DFT results

When cubic P4 Sn3 [No. 215] is calculated with hybrid DFT (HSE06), the calculated band gap is 1.53 eV.
We ran DFT (r2SCAN) on monoclinic Ge4 O9 Sr1 [No. 5] (in the unit cell of CaGe₄O₉) (remark: without LO-TO splitting) and found that its top optical phonon is 929 cm-1.
When tetragonal Cd2 S1 Te1 [No. 122] is calculated with optPBE-vdW, the lowest optical phonon at the zone centre (negative if imaginary) is 37.92 cm⁻¹.
We ran PET-MAD-S 1.6 (machine-learned potential) on tetragonal Ga1 Ge2 Sr1 Zn1 [No. 119] (remark: doubtful: it relaxed to a cell whose proportions differ from the given one's by over 8%) and found that its energy of formation is -0.37 eV/atom.
We ran DFT (LDA) on tetragonal Al1 Ga2 N4 Y1 [No. 82] (in the unit cell of ScGa₂AlN₄) and found that its calculated smallest direct gap is 2.907 eV.
We ran TM on trigonal Mo2 N1 [No. 162] (in the unit cell of Ta₂N) and found that its density of states within about 0.2 eV of the Fermi level is 0.680 states/eV per atom.
We ran hybrid DFT (HSE06) on triclinic Be1 Cs1 F5 Mg1 [No. 1] and found that its calculated smallest direct gap is 8.248 eV.
When trigonal Cu3 O2 Tl1 [No. 164] is calculated with DFT-PBEsol (remark: doubtful: it relaxed to a cell whose proportions differ from the given one's by over 8%), the volume is 15.2 Å³/atom.
When monoclinic Lu6 N3 O1 S2 [No. 12] is calculated with hybrid DFT (HSE06), the volume is 15.3 Å³/atom.
We ran hybrid DFT (HSE06) on tetragonal H1 Na1 S1 [No. 87] and found that its calculated smallest direct gap is 3.966 eV.
When Sr2HgO2Cl2 [C2/m] (+1% biaxial strain in the (001) plane) is calculated with B3PW91, the calculated band gap is 5.24 eV.
When Zn6Se5O [Pm] is calculated with SevenNet-0 (machine-learned potential), the energy of formation is -0.75 eV/atom.
When monoclinic Al2 P2 S5 Se1 [No. 8] is calculated with rVV10, the calculated band gap is 0.47 eV.
When orthorhombic Ge1 Ru2 [No. 71] is calculated with PET-MAD-S 1.6 (machine-learned potential), the energy of formation is 0.07 eV/atom.
We ran PET-OMAD-S+D3(BJ) (machine-learned potential) on In2AlP2As [I-4m2] (+0.8% biaxial strain in the (001) plane) and found that its energy relative to the unstrained cell is 0.801 meV/atom and its mean in-plane stress, positive in tension is 0.653 GPa.
When MoSi2-type Cr₂Al (biaxially strained by +1.6% in the (110) plane) is calculated with DFT (r2SCAN), the density of states within about 0.2 eV of the Fermi level is 0.784 states/eV per atom, the mean Fermi velocity is 3.007 10⁵ m/s, the energy relative to the unstrained cell is 7.585 meV/atom and the mean in-plane stress, positive in tension is 5.930 GPa.